Computed values

Crystal  Space group  Method  Result
Ta4Si5As3  P4mm  DFT (r2SCAN)  formation energy from the elements -0.5 eV per atom
IrSiY$_2$  Amm2, orthorhombic  DFT (r2SCAN)  formation energy from the elements -0.9 eV per atom
Ge$_4$K$_8$O$_{15}$Zn$_4$  P2$_1$, monoclinic  DFT (r2SCAN)  total magnetic moment per atom 0.0 Bohr magnetons per atom
(001)-oriented Pt$_2$Rh surface  I4/mmm, tetragonal  r2SCAN+rVV10  E$_{vac}$ − E$_F$ 5.6 eV
C$_3$Sn$_2$TaTi$_3$  P2$_1$/m, monoclinic  DFT (r2SCAN)  total magnetic moment per atom 0.0 Bohr magnetons per atom
Cs$_8$HN$_{21}$O  Pmm2, orthorhombic  DFT (r2SCAN)  bulk modulus B 15 GPa
CoMnNiSi  F$\bar{4}$3m, cubic  DFT (r2SCAN)  V/N 11 A^3/atom
GdNbO$_4$  C2/c, monoclinic  DFT (r2SCAN)  area-averaged γ of the equilibrium crystal shape (ECS) 1.07 J/m2; fraction of the Wulff shape covered by the predominant {hkl} family 28 %; particle flatness (Wulff model) 1.44; elongation of the equilibrium morphology 1.05; equilibrium crystal shape (ECS) sphericity Ψ 0.91; formation energy E$_f$ of 5 nm NPs -3.301 eV per atom